DFT results

formula  space group  method  elastic constant C44 [GPa]  Poisson's ratio (Hill average)  longitudinal speed of sound in a polycrystal [km/s]  transverse speed of sound in a polycrystal [km/s]  elastic Debye temperature [K]
Zr<sub>3</sub>HfSb<sub>2</sub>As<sub>2</sub>  No. 187  SevenNet-0 (machine-learned potential)  53.57  0.377  4.065  1.805  215.2